DFT results

Compound & Symmetry & System & Method & Remark & Result \\
\hline
ZrO$_2$ with the monoclinic P21/c structure, In acceptors on 6.25% of the cation sublattice, O-site vacancies (1.56%) providing charge compensation & - & epitaxial constraint: polar phase (111), biaxial strain +2%, orientation of lowest energy for this phase, 1 SQS, Zr$_{30}$In$_2$O$_{63}$ & HSE06 on r2SCAN+rVV10 geometries & not checked against measurements & calculated energy gap (counting any defect levels) 4.80 eV \\
ordered Hf$_{0.5}$Zr$_{0.5}$O$_2$ & No. 7 & Zr vacancy, polar orthorhombic phase, Hf and Zr in alternate (001) planes, charge -1, spin 1/2, about C1 symmetry, nucleus: Hf with 7 O at 2.02 to 2.24 Å, 4.57 Å from the atom with the most spin & r2SCAN on HSE06 geometries & the state is in doubt & Voronoi spin population of the atom 0.001 electrons \\
gaseous AsHF2 & - & name: difluoroarsine & ωB97X-D3(BJ) & - & harmonic vibrational wavenumber (mode 1 of 6, in increasing order) 267 cm⁻¹; harmonic vibrational wavenumber (mode 2 of 6, in increasing order) 689 cm⁻¹; harmonic vibrational wavenumber (mode 3 of 6, in increasing order) 714 cm⁻¹; harmonic vibrational wavenumber (mode 4 of 6, in increasing order) 832 cm⁻¹; harmonic vibrational wavenumber (mode 5 of 6, in increasing order) 867 cm⁻¹; harmonic vibrational wavenumber (mode 6 of 6, in increasing order) 2192 cm⁻¹ \\
bare a-InGaZnO$_4$ & - & N atom (in H8NSi3; bonded to 3 Si, and to Zn of the surface) of reacted trisilylamine (split into H8NSi3 (on O and Zn) and H (on Ga)), adsorbed at a surface density of 0.86 × 10¹⁴ per cm² & r2SCAN ΔSCF on r2SCAN+rVV10 geometries & not checked against measurements; one small patch, and a learned potential made the glass; other products may be lower & N 1s CLS relative to N coordinated to 3 Si in an isolated SiH$_3$(NSi$_2$H$_6$) molecule 0.75 eV; N 1s CLS in the initial-state approximation, relative to N bonded to 3 Si in an isolated SiH$_3$(NSi$_2$H$_6$) molecule 2.18 eV; final-state relaxation contribution to the N 1s chemical shift from nitrogen bonded to 3 silicon atoms in the free SiH$_3$(NSi$_2$H$_6$) molecule -1.43 eV \\
hydroxyl-covered α-Al$_2$O$_3$(0001) surface bearing 15.3 bridging OH groups nm⁻² & - & reaction O-H* + O-AlEt2* → (O)2AlEt* + C2H6 (later ligand exchange; following O-H* + AlEt3 → O-AlEt2* + C2H6; the grafted Al is bonded to one O and one OH of the surface), surface supercell of 1.37 nm² & transition-state theory on rev-vdW-DF2//r2SCAN+rVV10 & r2SCAN+rVV10 missed its lab check on barriers & log10 k (k in s⁻¹) at 100 °C 5.2; log10 k (k in s⁻¹) at 200 °C 6.9; log10 k (k in s⁻¹) at 300 °C 8.0; log10 k (k in s⁻¹) at 400 °C 8.8 \\
fluorosilicate glass (SiOF) with 7% F (modelled as Si36F8O68) & - & reaction Si-O + NH3 → Si-NH2 + H-O of one molecule with one Si-O bond, at one 1.62 Å bond picked as typical, with the attacked Si bonded to 4 O, and the leaving O to 2 Si at an angle of 142° to the bond & r2SCAN+rVV10 & the glass is a bond-switching model; other bonds change too & change in zero-point energy on forming the prereaction complex from the gas-phase molecule and the empty glass 0.16 eV \\
I + Re system (two neutral atoms in free space) & - & lowest unrestricted SCF solution located & scalar-relativistic CCSD(T) & less sure, as one determinant describes the pair poorly; unlike r2SCAN's & 2M_S at R = 2.4 Å 4 \\
clean TiN(100) surface & - & tetrakis(dimethylamido)hafnium adsorbed on a full inhibitor layer of butanethiol (bound by BuSH → C4H9S* + ½ H2; 5.6 per nm²), less one molecule per cell,, lateral cell area 1.78 nm², under 10 Pa of gas & transition-state theory on optB88-vdW//r2SCAN+rVV10 & not checked against measurements; its electronic state is in doubt; the reference layer relaxed to a lower form; with estimated vibrations & log10 of the equilibrium fractional coverage by the intact molecule at 250 °C, ignoring reactions -8.0 \\
TaPbSe$_2$ & No. 187 & geometry optimized at the r²SCAN level & HSE06 & the lattice has imaginary phonons at 295 K in one or more functionals & a-axis ρ₀λ figure of merit in the constant-mean-free-path approximation 14.7 ×10⁻¹⁶ Ω m²; ρλ along the c axis at constant λ 55.5 ×10⁻¹⁶ Ω m²; resistivity × mean free path (constant MFP, based on direction-averaged conductivity) 19.4 ×10⁻¹⁶ Ω m² \\
gas-phase reaction BH2N(CH3)2 → CH3NCH2 + BH3 & - & - & CCSD(T)//PBE0-D3(BJ) & not checked against measurements & ΔH$_r$(T = 298 K) 254.9 kJ/mol \\
gas-phase ion-pair process e⁻ + P(SH)$_2$ → P(SH)⁺ + SH⁻ + e⁻ & - & - & r2SCAN-D4//ωB97X-D3(BJ) & not checked against measurements & thermochemical threshold E$_{th}$(0 K) 8.91 eV \\
gas-phase dissociative electron attachment e⁻ + HfCl3(OEt) → HfCl2(OEt)⁻ + Cl & - & - & B2GP-PLYP-D3(BJ)//ωB97X-D3(BJ) & not checked against measurements & thermochemical threshold E$_{th}$(0 K) 4.39 eV \\
Al(CH2CHCH2)Cl adsorbed on Al/Ir-terminated IrAl(110) & - & - & rev-vdW-DF2 & this method missed its lab check & formation energy relative to Al(s), CH$_4$(g), HCl(g) and H$_2$(g) -0.55 eV \\
cleavage of the In–O bond by H$_2$O$_2$ (O–O bond retained) in water for the In(OH)$_2$(H$_2$O)-OIn(OH)$_2$(H$_2$O) cluster model of In$_2$O$_3$ & - & 3 added explicit waters, c(etchant) = 1 mol/L, via initial addition of the new group to the metal & LC-ωPBE-D3(BJ)/SMD//B3LYP-D4 & this method missed its lab check; the metal has fewer neighbors than in many solids, so may react far more easily than its film; the metal may hold too few waters; ωB97M-V's barriers on metals are below measured ones; forms with a further bridge, which can be much lower, were left out & overall free-energy barrier ΔG‡ (25 °C, largest climb from the reactants or any earlier minimum) 39.5 kJ/mol; log10 of the per-bond transition state theory rate in s⁻¹ at 25 °C in 1 M etchant 5.9 \\
Nb & No. 229 & - & RPBE on rescaled r2SCAN geometries & not checked against measurements & bulk ballistic G/A along [1-21] (T = 300 K) 1.85 ×10¹⁵ S/m² \\
elementary step SiCl(CH$_3$)$_2$* + * → Si(CH$_3$)$_2$* + Cl* on Mo(110) & - & - & harmonic transition-state theory on r2SCAN+rVV10//rev-vdW-DF2 & the same calculation in rev-vdW-DF2 missed its lab check on barriers; no saddle was found on the path; a reactant or product has no intact minimum & log₁₀(k_−1/s⁻¹), reverse step, per site with θ = 1 for each reacting adsorbate, T = 300 °C 5.5 \\
Si-doped InAs (F-43m, 2.8×10²⁰ cm⁻³, 1.56% of As sites substituted) & - & periodic doping, neutral charge state, lattice vectors held at pristine r2SCAN+rVV10 values, SOC off & LAK on r2SCAN geometries & not checked against measurements & hole Fermi energy E$_v$ − E$_F$ of the undoped host at equal hole density in the rigid-band approximation 0.111 eV; Fermi-level DOS of the undoped crystal in the rigid-band approximation (RBA) at the same hole density p 3.8e+21 per eV per cm³ \\
reaction Rh(acac)(cod)* → Rh(cyclo[CH2CH2CHCHCH2CHCHCH])(acac)* + H* on Rh(111) precovered with 2.5 CH3 per nm² & - & 1.57 nm² cell, acac: acetylacetonate, cod: 1,5-cyclooctadiene & optB88-vdW//rev-vdW-DF2 & the same calculation in rev-vdW-DF2 missed its lab check on clean surfaces' barriers; the search may have missed a lower arrangement of the layer & ΔE$_a$,app (covered − clean), with gas-phase reference states -0.22 eV \\
clean Ge(111)-2×2 with adatoms & - & reaction BH3(g) → BH2* + H* (dissociative adsorption; BH2 goes to the Ge rest atom and H to the Ge adatom) at an adatom and the nearest rest atom (bare Ge and bare Ge), 1.66 nm² cell & RPBE//r2SCAN+rVV10 & r2SCAN+rVV10 missed its lab check on barriers; other bonds change too & activation energy with respect to the adsorbed reactant 1.15 eV; transition-state energy relative to the separated reactants 0.29 eV; reverse barrier height E$_b$,rev 0.37 eV \\
Ta-doped Σ5 (210)[001] symmetric tilt grain boundary in fcc Ir & - & substitutional solute on the Ir site, 3.03 atoms nm⁻² & r2SCAN + Landauer transport & this method missed its lab check on pure metals' clean boundaries; may not be converged & solute contribution to the specific grain boundary resistance 0.216 fΩ m²; resistance–area product (RA) 0.672 fΩ m²; average reflection probability R 57.9 %; Landauer conductance per unit area 0.8622 ×10¹⁵ S/m² \\
vacant O site in amorphous In–Ga oxide (In:Ga = 3:1) & - & averaged over sites & HSE06 (relaxed in HSE06) & a learned potential made the glass; not checked against measurements & lowest vacancy hopping barrier for a single hop in the +2 charge state 0.47 eV \\
amorphous In-Ga-O with In:Ga = 1:2 & - & Ga atom (bonded to 5 O; 3.77 Å from the defect) at an O vacancy holding one H (charge +1; as H on metal; the missing O was bonded to 4 Ga; nearest metals Ga at 1.8 Å, Ga at 2.0 Å, Ga at 2.2 Å, Ga at 2.2 Å and Ga at 3.3 Å) & r²SCAN & such values missed their lab check; a learned potential made the glass & nuclear quadrupole coupling constant C_Q of ⁷¹Ga -14.3 MHz; electric-field-gradient (EFG) asymmetry η 0.66 \\
amorphous In-Ga-Zn-O (In:Ga:Zn = 2:3:1) & - & O atom (of a hydroxyl; neighbours Ga at 2.05 Å (which has 5 O), Ga at 2.09 Å (6 O), In at 2.38 Å (5 O); H at 0.969 Å; 0.97 Å from the defect) at interstitial H (charge -1; as a hydroxyl; nearest metals Ga at 2.3 Å, Ga at 2.4 Å, Ga at 2.5 Å, In at 2.5 Å and In at 2.8 Å) & r2SCAN ΔSCF & a learned potential made the glass; it may ionize in a larger cell; metals trap two of the electrons, and in HSE06 such forms are almost never as stable as charge +1; without the cell's charged background, about 0.2 eV higher per unit of positive charge & O 1s XPS binding energy shift vs. the mean over O atoms in the defect-free film 0.49 eV \\
the gas-phase dissociation Mo(NtBu)(OH) → Mo(OH) + NtBu & - & - & PBE0-D3(BJ)//ωB97X-D3(BJ) & not checked against measurements & bond dissociation energy (BDE) at 0 K 4.70 eV \\
monoclinic (P21/c) HfO$_2$ where Nb occupies 6.25% of the cation sites and N occupies 3.12% of the anion sites & - & no applied stress, one SQS realization with cell contents Hf$_{30}$Nb$_2$O$_{62}$N$_2$ & r2SCAN+rVV10 & not checked against measurements & average ion-clamped dielectric constant ε$_∞$ 4.80 \\
cuprostibite (Cu$_2$Sb) & - & - & r2SCAN + Boltzmann transport & this method missed its lab check & electron-phonon resistivity at 673 K along [100] 20.5 micro-ohm cm; ρ$_c$(673 K), phonon-limited 26.1 micro-ohm cm; direction-averaged phonon-limited resistivity at 673 K 22.1 micro-ohm cm \\
amorphous In-Ga-Zn-O (In:Ga:Zn = 3:1:1) & - & O atom (bonded to 4 In; 2.82 Å from the defect) at an O vacancy (charge +2; the missing O was bonded to 3 In and 1 Ga; nearest metals Ga at 2.1 Å, In at 2.5 Å, In at 2.5 Å, In at 2.7 Å and In at 3.3 Å) & LAK on r2SCAN geometries & such values missed their lab check; a learned potential made the glass & ¹⁷O C_Q 3.38 MHz \\
gaseous HfCl4(C2H4) & - & name: tetrachloro(ethylene)hafnium & ωB97X-D3(BJ) & - & maximum Cl-Hf-Cl angle 118 deg \\
Al$_{0.67}$Sc$_{0.33}$N (wurtzite), La content 8.33% of cation sites & - & (0001) film, equibiaxial strain +2%, one SQS realization, cell contents Al$_{28}$Sc$_{16}$La$_4$N$_{48}$ & PBEsol & the same calculation in r2SCAN+rVV10 missed its lab check & k_t² 28.0 % \\
rearranged form of fluorinated wurtzite ZnO(10-10), with F, after replacing 4.5 O per nm² by 2 F each & - & removal of one surface atom as ZnF2(g), 1.34 nm² cell & HSE06//r2SCAN+rVV10 & not checked against measurements; a rebuilt layer, which a real surface needn't reach; an upper bound & removal energy at the easiest site found, with any ligands taken from the surface 2.73 eV \\
amorphous Ga-Zn oxide (Ga:Zn = 1:5) & - & Zn atom (bonded to 4 O; 3.32 Å from the defect) at an O vacancy holding one H (charge -1; as H on metal; the missing O was bonded to 1 Ga and 3 Zn; nearest metals Zn at 1.4 Å, Zn at 1.9 Å, Zn at 2.0 Å, Ga at 2.3 Å and Zn at 3.3 Å) & LAK on r2SCAN geometries & such values missed their lab check; a learned potential made the glass; it may ionize in a larger cell; metals trap two of the electrons, and in HSE06 such forms are almost never as stable as charge +1 & zinc-67 quadrupolar coupling C_Q 20.3 MHz \\
gas-phase ion-pair formation e⁻ + Ru(allyl)2(CO) → Ru(allyl)(CO)⁺ + allyl⁻ + e⁻ & - & - & ωB97M-V//ωB97X-D3(BJ) & not checked against measurements & thermochemical threshold E$_{th}$(0 K) 9.26 eV \\